Ca4SeSF4 [C2/m] by HISS (remark: doubtful: it includes the strain energy of another functional's geometry) => mixing energy relative to Ca2SF2 and Ca2SeF2 in the P-3m1 structure 4.431 meV per atom